{"formula": "the reaction Ir(acac)(CO)2* → Ir(acac)(CO)* + CO* on Ir(111) precovered with 3.7 NH per nm²", "case": "1.61 nm² cell, acac: acetylacetonate", "xc": "rev-vdW-DF2", "remark": "the layer has a lower arrangement that the search missed; the search may have missed a lower arrangement of the layer", "Ir-C bond length in the transition state (breaking bond) [Å]": 2.93, "magnitude of the imaginary frequency at the transition state in the rigid-slab approximation [cm-1]": 46, "net QTAIM charge on the adsorbate in the transition state [e]": -0.35, "zero-point vibrational energy correction to the forward reaction barrier [eV]": -0.02}